compound	space group	case	functional	theoretical shear strength [GPa]	shear strain γ at the maximum of the stress–strain curve [%]
Sc₆Ni₁₂Cu₆Ga₁₄Ge	Pm3̄, no. 200	plane: (1 1 0), along: 0 0 1	DFT-r2SCAN	11.5	20